DFT results

Calculations on a neutral Ag-on-Sn antisite (site 2 of 2) in AgSn2Sb3 (Cc) (36-atom cell, from the pure elements) with LDA (remark: doubtful: it includes the strain energy of another functional's geometry) yield a formation energy E_f of 1.07 eV.
With MACE-MPA-0 (machine-learned potential), we obtain for a neutral Cd vacancy defect (Vac(Cd)) (site 3 of 3) in Cd3ZnSe2Te2 (Pm) (32-atom supercell, referenced to the pure elements) a formation energy E_f of 1.73 eV.